1. TiN [Fm-3m], open step along [11-2] on the N-ended (111) surface, unreconstructed, one layer high, from the vicinal (153) surface with terraces 4.5 Å wide, lowest-energy edge termination in PBEsol at midway chemical potentials, whose least coordinated atom is N with 3 neighbours, with 1 fewer N atom per period than the crystal and its terraces would have: LDA on rescaled PBEsol geometries (remark: such dipoles came out smaller than the few measured ones) step dipole moment per period (positive if it lowers the work function) 2.179 D
2. surface reaction Ir(C2H5)F5* + H* ⟶ IrF5* + C2H6* on the Al/Ir-terminated IrAl(110) slab: harmonic transition-state theory on r2SCAN+rVV10//rev-vdW-DF2 (remark: the same calculation in rev-vdW-DF2 missed its lab check on barriers; only an estimate, as no saddle converged) log10 of the forward rate constant in s⁻¹ (200 °C, per site at unit coverages) -2.3, log10 of the forward rate constant in s⁻¹ (300 °C, per site at unit coverages) 0.3, log10 of the forward rate constant in s⁻¹ (400 °C, per site at unit coverages) 2.1, log10 of the backward rate constant in s⁻¹ (300 °C, per site at unit coverages) -6.9
3. gas-phase reaction PO(OH)⁻ → P(OH) + O⁻: ωB97M-V//ωB97X-D3(BJ) (remark: not checked against measurements) dissociation energy at 0 K 5.99 eV
4. ZnF2(110), reaction Zn(OCH3)2* → Zn vacancy + Zn(OCH3)2(g) at a top Zn atom (originally bonded to 5 F), 1.65 nm² cell: rev-vdW-DF2//r2SCAN+rVV10 (remark: not checked against measurements) desorption energy of the etch product 3.79 eV
5. cation-deficient wurtzite AlN with 4.17% of cation sites vacant to compensate Zr on 12.5% of cation sites, stress-free, one quasi-random Al40Zr6N48 cell, single domain: HSE (remark: not checked against measurements) piezoelectric constant e33 2.36 C/m², piezoelectric constant e31 -0.56 C/m², piezoelectric constant e15 -0.26 C/m², piezoelectric constant e31,f of a clamped film -1.57 C/m²
6. F-terminated amorphous Al2O3 (7.2 F nm⁻²), Cl atom (bonded to Zr, and to Al of the surface) of intact adsorbed ZrCl4, coverage 0.90 per nm²: HSE06 ΔSCF on r2SCAN+rVV10 geometries (remark: not checked against measurements; one small patch, and a learned potential made the glass; the surface is metastable, as it has a lower form; a bond of the surface opens) core-level Cl 2p3/2 binding-energy shift (relative to Cl bonded to Zr in gaseous ZrCl4) -0.41 eV
7. reaction Co(Me-amd)* + H* → Co* + HMe-amd* on Co/Si-terminated CoSi(100), HMe-amd: N,N'-dimethylacetamidine, Me-amd: N,N'-dimethylacetamidinate: rev-vdW-DF2 (remark: this method puts whole depositions too far uphill) reaction energy (each species adsorbed separately) 0.80 eV
8. MgI(OH)⁺ → OH⁺ + MgI (gas phase): ωB97M-V//ωB97X-D3(BJ) (remark: not checked against measurements) dissociation energy at 0 K 8.16 eV
9. the gas-phase dissociative ionization e⁻ + MoOCl4 → MoCl4⁺ + O + 2 e⁻: B2GP-PLYP-D3(BJ)//ωB97X-D3(BJ) (remark: not checked against measurements) thermochemical threshold energy at 0 K 13.68 eV
10. the gas-phase reaction ZnH(SMe) → Zn + MeSH: PBE0-D3(BJ) (remark: not checked against measurements) reaction enthalpy at 298 K 63.2 kJ/mol, reaction entropy at 298 K and 1 bar 103 J/(mol K)
11. InCl3 adsorbed on H-terminated Si(100)-(2×1) with one H per dimer atom, coverage 0.85 per nm², intact: rev-vdW-DF2//r2SCAN+rVV10 (remark: not checked against measurements; counts from the monomer, though the vapour can be largely dimers; at best metastable, as a reacted form is lower in r2SCAN+rVV10) adsorption energy (negative if bound) -0.65 eV
12. oxygen vacancy (V_O) in amorphous indium gallium zinc oxide with In:Ga:Zn = 4:2:3, mean over sites, Fermi level at the conduction band minimum, against ½O2: r²SCAN (remark: a learned potential made the glass; not checked against measurements; some of its traps are shallow in r2SCAN, and may ionise in a larger cell) formation energy (charge 0) 3.64 eV